CdGe(As0.25P0.75)2 (space group I-42d), randomly mixed alloy by r2SCAN+rVV10 → heat of formation -0.1 eV/atom
Fe0.75Ga1.25O3 (space group R-3c), random alloy by r2SCAN+U → heat of formation -2.0 eV/atom
(La0.625Gd0.375)2O3 (space group Ia-3), randomly mixed alloy by r²SCAN → heat of formation -3.7 eV/atom
Ti0.875V0.125O2 (space group Pbca), randomly mixed alloy by r²SCAN → heat of formation -3.2 eV/atom
B9Ba3O18Sc (space group P6_3/m) by r²SCAN → heat of formation -2.9 eV/atom
Sr-Mg-Ag compound SrMg4Ag2 (space group P4_2/mnm) by r²SCAN → heat of formation -0.2 eV/atom
Cu2ZnSi0.375Ge0.625S4 (space group Pmn2_1), randomly mixed alloy by r²SCAN → heat of formation -0.6 eV/atom
(Bi0.875Cr0.125)2Te3 (space group R-3m), randomly mixed alloy by r2SCAN+rVV10 → heat of formation -0.3 eV/atom
Ta0.5Sc0.5B2 (space group P6/mmm), randomly mixed alloy by r²SCAN → heat of formation -0.9 eV/atom
CdGeAs1.5P0.5 (space group I-42d), random alloy by r2SCAN+rVV10 → heat of formation -0.1 eV/atom
InAlS3 (indium aluminum sulfide) (space group P2_1/m) by r2SCAN+rVV10 → heat of formation -0.9 eV/atom
Pb0.943Cd0.057Te (space group Fm-3m), randomly mixed alloy by r2SCAN+rVV10 → heat of formation -0.5 eV/atom
Mn0.5Sc0.5Pd (space group P4/mmm), random alloy by r²SCAN → heat of formation -0.7 eV/atom
Cu2SiTe3 (space group Cc) by r2SCAN+rVV10 → heat of formation -0.1 eV/atom
Pd4S0.25Se0.75 (space group P-421c), random alloy by r²SCAN → heat of formation -0.2 eV/atom
SrCaRhSi (strontium calcium rhodium silicide) (space group R3m) by r2SCAN+rVV10 → heat of formation -0.6 eV/atom
rock salt HoP by r²SCAN → heat of formation -1.9 eV/atom
YZr2N3 (space group I4/mmm) by r²SCAN → heat of formation -1.9 eV/atom
Cu2HfTe2Se (space group C2/m) by r²SCAN → heat of formation -0.7 eV/atom
SeSi (space group C2) by r2SCAN+rVV10 → heat of formation -0.3 eV/atom
La0.25Y0.75NbO4 (space group C2/c), random alloy by r²SCAN → heat of formation -3.4 eV/atom
Sr2S (strontium sulfide) (space group P4/nmm) by r2SCAN+rVV10 → heat of formation -1.6 eV/atom
Ta0.476Nb0.524Te2 (space group C2/m), random alloy by r2SCAN+rVV10 → heat of formation -0.5 eV/atom
Mo(Se0.111S0.889)2 (space group P6_3/mmc), randomly mixed alloy by r2SCAN+rVV10 → heat of formation -1.0 eV/atom
HfTi3C4 (hafnium titanium carbide) (space group Pm-3m) by r²SCAN → heat of formation -1.0 eV/atom
Pb0.5Y0.5Te (space group Fm-3m), randomly mixed alloy by r2SCAN+rVV10 (remark: The cell didn't keep the structure that is given, since its atoms moved up to 2.0 Å from their sites, so its values are those of a distorted form) → heat of formation -1.0 eV/atom
(La0.65Bi0.35)2Sn2O7 (space group Fd-3m), randomly mixed alloy by r²SCAN (remark: The cell didn't keep the structure that is given, since the atoms of one kind of site moved 0.21 Å together, so its values are those of a distorted form) → heat of formation -2.4 eV/atom
Ir0.5Rh0.5Si (space group Pnma), randomly mixed alloy by r²SCAN → heat of formation -0.8 eV/atom
C3H4CuN3S (space group P21/c) by r2SCAN+rVV10 → heat of formation 0.0 eV/atom
CdGa4P4S (space group R3m) by r²SCAN → heat of formation -0.6 eV/atom
Mn3NbO24P6 (space group R3) by r²SCAN → heat of formation -2.2 eV/atom
(Ga0.9585Co0.0415)2O3 (space group C2/m), randomly mixed alloy by r²SCAN → heat of formation -2.0 eV/atom